trigonal cesium sodium iron hydride Cs₂NaFeH₆ (P-3m1), (11-20) surface plane, t_film = 12.3 Å by optPBE-vdW → largest spin moment on one atom 1.189 μB
trigonal yttrium scandium nitride YScN₂ (P-3m1), point defect V_N× (next to 3 Sc and 3 Y), 48-atom supercell by DFT (r2SCAN) → calculated widest gap near the Fermi level 0.564 eV, calculated gap between filled and empty levels 0.000 eV
cubic Pd₃Ag intermetallic (Pm-3m), (111) surface plane, t_film = 11.3 Å by r²SCAN+SOC (remark: doubtful: it includes the strain energy of another functional's geometry) → surface energy 1.38 J/m²
Hf4Mn (I4/m), neutral Hf-on-Mn antisite, 25-atom cell, Hf-rich by MACE-MPA-0 (machine-learned potential) (remark: doubtful) → formation energy 1.49 eV
tetragonal Y₅RuAg₄ intermetallic (P4/mmm), (101) surface plane, t_film = 10.3 Å by DFT (r2SCAN) → work function 3.41 eV
monoclinic magnesium cadmium zinc sulfide MgCd₂Zn₂S₅ (Cm) by hybrid DFT (HSE06) → calculated band gap 2.84 eV
monoclinic tantalum tungsten selenide Ta₄WSe₁₀ (Cm), nanosheet, 2-layer by rVV10 → cleavage energy 0.49 J/m²
tetragonal potassium silver chloride K₄AgCl₅ (I4), (100) surface plane, t_film = 14.3 Å by DFT (r2SCAN) → calculated smallest direct gap 3.780 eV
trigonal magnesium zinc oxide MgZn₂O₃ (P-3m1), (10-10) surface plane, t_film = 5.2 Å by r²SCAN+D3(BJ) → electron affinity 4.78 eV
rhombohedral tristrontium dibismuthide (R-3) by PET-OMat-S (machine-learned potential) → shear modulus (Hill average) 15.14 GPa, Young's modulus (Hill average) 37.81 GPa, elastic constant C11 49.36 GPa, elastic constant C12 19.07 GPa, elastic constant C13 13.27 GPa, elastic constant C33 38.48 GPa
Nb4GaC3 (P63/mmc) by hybrid DFT (HSE06) → density of states within about 0.4 eV of the Fermi level 0.249 states/eV per atom
Sb₂Sc₃Te, (010)-oriented film, approximately 12 Å thick, {110} in cubic notation, with bismuth replacing the outermost antimony by rVV10 → work function 4.18 eV
orthorhombic OS₂Sr (Aea2) by SevenNet-0 (machine-learned potential) → volume 23.8 Å³ per atom
sinoite (disilicon dinitride oxide), point defect Ru_Si, doped with 6.25% ruthenium by GW (G0W0@r²SCAN) → calculated widest gap near the Fermi level 3.278 eV, calculated gap between filled and empty levels 3.278 eV
bismuth selenide bromide, nanosheet by DFT-PBEsol (remark: doubtful) → electron affinity 4.92 eV
MnFe3Ni3 (R3m) by DFT-PBEsol (remark: doubtful) → density of states within about 0.4 eV of the Fermi level 1.405 states/eV per atom, spin polarisation near the Fermi level -21.54 %, largest spin moment on one atom 2.109 μB